DFT results

According to DFT-r2SCAN, a dilute solid solution of gallium in monoclinic NiPd$_3$Si$_4$ (space group No. 11) (remark: it replaces Si) has a solution enthalpy at the solid solubility limit of -0.15 eV and a change in volume on solute incorporation of 1.1 Å³ per solute atom.